[DFT-PBEsol] hydroxylated alpha-Al2O3 (0001) carrying 15.3 × 10¹⁴ bridging OH/cm², band of the Mo-F stretch of F bonded to Mo (mixed with the bend of OH bonded to two Al; the higher in wavenumber of 2 such; one mode per cell) at the reacting site before the step O-H* + O-MoF5* → (O)2MoF4* + HF (earlier: MoF6 binds at O-H and loses F as HF), supercell cross-section 1.4 nm² (remark: not checked against measurements): IR intensity per cell from the dynamic dipole normal to the surface = 67 km/mol
[DFT-PBEsol] α-cristobalite SiO2(101) with 4.9 single silanols per nm², band of the O-H stretch of OH bonded to Si (2 modes per cell) at the reacting site before the step O-H* + Si(nPr)Cl3 → O-Si(nPr)Cl2* + HCl, 1.6 nm² cell (remark: not checked against measurements): IR intensity per cell from the dynamic dipole normal to the surface = 3.4 km/mol